* 4H-SiC (P6₃mc, #186), N–O defect pair (N_C–O_C), on the hexagonal site of C and the quasi-cubic site of C, net spin 1 μB at charge 0 and 0 μB at charge -1, in a metastable form at charge 0: r2SCAN (remark: one charge is never the lowest (negative U); it has rearranged away from the named sites; from an extrapolated curve; such values missed their lab check) relaxation energy (charge -1, from the geometry of charge 0) 1.02 eV
* hydroxylated bixbyite In2O3(111), with 3.4 bridging OH per nm², Al atom (in AlCl2; bonded to 2 Cl, and to 2 O of the surface) of the adsorbed product of the step O-H* + AlCl3 → O-AlCl2* + HCl, coverage 0.56 per nm²: r2SCAN ΔSCF on r2SCAN+rVV10 geometries (remark: not checked against measurements; the product may have lower forms) core-level Al 2p3/2 binding-energy shift (relative to Al bonded to 3 Cl in gaseous AlCl3) -3.89 eV, initial-state part of the Al 2p3/2 shift (relative to Al bonded to 3 Cl in gaseous AlCl3) -2.80 eV, final-state (screening) part of the Al 2p3/2 shift (relative to Al bonded to 3 Cl in gaseous AlCl3) -1.09 eV
* silylation Co(acac)2 + SiH₂Cl₂ → Co(SiHCl₂)(acac) + acacH in the gas phase, Hacac: acetylacetone (enol), acac: acetylacetonate: PBE0-D3(BJ)//ωB97X-D3(BJ) (remark: not checked against measurements; the saddle lies below the separated products) activation enthalpy at 298 K (from separated reactants, quartet path) 125.5 kJ/mol
* zinc at the coincidence-lattice interface between Ru(0001) and the Ta-terminated (0001) face of WC-type TaN, one solute atom per 1.01 nm², matched at 16:13 surface cells, rotated by 13.9°, TaN strained by 2.2% and 2.2%: RPBE (remark: the same calculation in r2SCAN missed its lab check; an idealized interface, with no sites tried inside the TaN; the conductor would break within itself first) Rice-Wang change in the work of separation per solute atom (negative if embrittling) (solute on the Ru fracture surface) -0.76 eV
* B4 ZnO, Cu–Li defect pair (Cu_Zn–Li_Zn), charge 0, spin 1, about Cs symmetry: DD-PBE0 on HSE06 geometries net spin on all the Cu atoms 0.99 electrons, net spin on all the Li atoms 0.00 electrons, net spin on all the O atoms 0.97 electrons, net spin on all the Zn atoms 0.04 electrons
* Ru at the coincidence interface between Ir(111) and bilayer graphene, one solute atom per 0.83 nm², matched at 13:16 surface cells, rotated by 13.9°, graphene strained by -0.5% and -0.5%: r2SCAN+rVV10 (remark: not checked against measurements; an idealized interface, with no sites tried inside the graphene) free-surface segregation energy from a substitutional site in bulk Ir (negative if bound) (solute on the Ir fracture surface) -0.11 eV
* hexagonal La₂O₃ (P3̄m1, #164), Ni on the La site (Ni_La), charge +1, spin 2, about Cs symmetry, nucleus: La with 7 O at 2.35 to 2.79 Å, 3.93 Å from the atom with the most spin, mean of 2 alike: r2SCAN on HSE06 geometries (remark: hardly checked against measurements for such a metal; a lower, rearranged state exists; the isotropic part lacks core polarization) isotropic ¹³⁹La hyperfine coupling a 6.04 MHz, axial ¹³⁹La hyperfine coupling b (A∥ = a + 2b) 1.17 MHz
* [Rh(H₂O)₆]³⁺(aq) + C₂H₂N₃⁻(aq) ⇌ [Rh(C₂H₃N₃)(OH)(H₂O)₄]²⁺(aq) + H₂O, ligand, in any protonation state: 1,2,4-triazole: ωB97M-V/SMD//B3LYP-D4 with 12 explicit outer waters plus a DLPNO-CCSD(T) correction found without them (remark: the same calculation in ωB97M-V/SMD missed its lab check; the method's mean absolute error on like measurements is 2.3 log units) log10 of the binding constant at 25 °C 18.9
* amorphous InGaZnO4 with 6.9 OH per nm², band of the umbrella of CH3 bonded to C (mixed with the bend of CH bonded to two C and O; 2 modes per cell) at the reacting site after the step O-AlMe(OiPr)* + H2O → O-Al(OH)(OiPr)* + CH4 (earlier: AlMe2(OiPr) monomer binds at O-H and loses Me as CH4), 1.2 nm² cell: r2SCAN+rVV10 (remark: not checked against measurements; one small patch, and a learned potential made the glass; the product may have lower forms) infrared intensity (per cell, field normal to the surface) 5.5 km/mol
* amorphous In-Ga-Zn oxide (In:Ga:Zn = 5:1:6), Zn atom (neighbours O at 2.00, 2.01, 2.05, 2.16 and 2.17 Å; nearest metal Zn at 2.85 Å), defect-free, quenched sample 5: LAK ΔSCF on r2SCAN geometries (remark: not checked against measurements; a learned potential made the glass) core-level Zn 2p binding-energy shift (relative to its element's mean in the defect-free film) -0.21 eV
* baddeleyite-type HfO₂, Mg–H defect pair (Mg_Hf–Hᵢ), net spin 1 μB at charge 0 and 0 μB at charge -1: HSE06 (remark: one charge is never the lowest (negative U); the host also self-traps holes; such energies were too low in their lab check) vertical photoionization energy (hole release from charge 0) 2.35 eV
* Ru(hfac)2(CO)2 adsorbed on Ru(0001) precovered with 13.2 Al per nm², 1.59 nm² cell, hfac: hexafluoroacetylacetonate: r2SCAN+rVV10//rev-vdW-DF2 (remark: the same calculation in rev-vdW-DF2 missed its lab check on clean surfaces; the surface itself rearranges; an adsorbed state may be short-lived; the search may have missed a lower arrangement of the layer; the clean surface was searched harder than the layer) change in adsorption energy from the clean surface (positive if weaker) 1.24 eV
* zinc-blende GaAs (F-43m), O on As's site, net spin 0 μB at charge +1 and 1 μB at charge 0: DD-r2SCAN (remark: one charge is never the lowest (negative U); such barriers missed their lab check, and real ones can be far lower) classical capture barrier from the configuration-coordinate curves (electron capture at charge +1) 0.01 eV, Marcus capture barrier (electron capture at charge +1) 0.00 eV, Marcus capture barrier (hole capture at charge 0) 0.23 eV
* InF₃ (011̄2), ligand transfer F* + Ga(NMe2)3 → NMe2* + GaF(NMe2)2, which hands NMe2 to a top In atom (originally bonded to 6 F), 1.17 nm² cell: r2SCAN+rVV10 (remark: this method missed its lab check on barriers; a higher saddle may lie on the way; a lower path may exist; the saddle may be that of another motion) activation barrier (from the adsorbed state) 1.65 eV, transition-state energy (relative to the separated reactants) -1.40 eV
* bare α-Al2O3(0001), reaction WCl5 → WCl4* + Cl* (dissociative adsorption), 1.37 nm² cell: transition-state theory on RPBE//r2SCAN+rVV10 (remark: r2SCAN+rVV10 missed its lab check on barriers) log10 of the rate constant of crossing the barrier in s⁻¹ (from the adsorbed state, 100 °C) -1.5, log10 of the rate constant of crossing the barrier in s⁻¹ (from the adsorbed state, 200 °C) 1.4, log10 of the rate constant of crossing the barrier in s⁻¹ (from the adsorbed state, 300 °C) 3.3, log10 of the rate constant of crossing the barrier in s⁻¹ (from the adsorbed state, 400 °C) 4.6
* SiH₃N(CH₃)₂ + SiHCl → CH₃N(CH₃)SiH₂SiH₂Cl (insertion, gas phase): r2SCAN-D4//ωB97X-D3(BJ) reaction enthalpy at 298 K -203.8 kJ/mol